Simulation summary

hexagonal AuAg in #187, (11-20) face, 5.7 Å film by SevenNet-0 (machine-learned potential) → surface energy per unit area 0.86 J m-2